When monoclinic ordered Al1.75In0.25O3 in Pm is calculated with PBEsol (remark: without LO-TO splitting), the highest zone-center phonon is 890 cm-1.
We ran r²SCAN on Nb2WCN2 in Pm and found that its lattice constant a is 2.954 Å, its lattice constant b is 2.865 Å, its lattice constant c is 7.789 Å, its density is 10.51 g/cm³, its mean distance to the nearest neighbour is 2.198 Å and its mean distance from W to its 6 nearest neighbours is 2.190 Å.